Computed values

Zn₂C (zinc carbide) (Pnnm) (at the lattice parameters of Cu₂C) was studied in GGA-PBEsol, where its average DOS within approximately ±0.2 eV of the Fermi level equals 0.088 states/eV per atom. Within GGA-PBEsol, Co2SSb2O (Pm) (-1.5% biaxial strain in the (010) plane) (remark: doubtful) is found to have an average DOS within approximately ±0.2 eV of the Fermi level of 0.228 states/eV per atom. Within r²SCAN, intermetallic LaPd (Cmcm) (at the lattice parameters of LaAu) is found to have an average DOS within approximately ±0.2 eV of the Fermi level of 0.793 states/eV per atom and a ⟨vF⟩ of 4.821 10⁵ m/s. Within LDA, Ge2Au2Te5 (P-3m1) (remark: doubtful) is found to have an average DOS within approximately ±0.2 eV of the Fermi level of 0.438 states/eV per atom. PdH (Fm-3m) (+0.8% biaxial strain in the (001) plane) was studied in r²SCAN, where its average DOS within approximately ±0.2 eV of the Fermi level equals 0.229 states/eV per atom, its ⟨vF⟩ equals 7.915 10⁵ m/s, its E(ε) − E(0) equals 0.288 meV per atom and its average in-plane normal stress (+ tensile, − compressive) equals 0.694 GPa. Within GGA-PBEsol, Lu (P6₃/mmc) (-2.25% [0001] uniaxial strain) is found to have an average DOS within approximately ±0.2 eV of the Fermi level of 1.638 states/eV per atom and a ⟨vF⟩ of 3.156 10⁵ m/s. Within WC, Ca₂FeNbO₆ (calcium iron niobium oxide) (P4/mmm) is found to have an average DOS within approximately ±0.2 eV of the Fermi level of 0.278 states/eV per atom, a spin polarisation of the electronic states near the Fermi level of -38.39 % and a largest on-site spin moment of 2.991 Bohr magnetons. Within GGA-PBEsol, GeTi₃C₃Sn (Pm) (remark: doubtful) is found to have an average DOS within approximately ±0.2 eV of the Fermi level of 0.223 states/eV per atom.